Calculated properties

## TaRuAlCo (Pmmm, no. 47), on the lattice of TaRuIrCo
PBEsol results
net spin moment: 0.00 μ_B/atom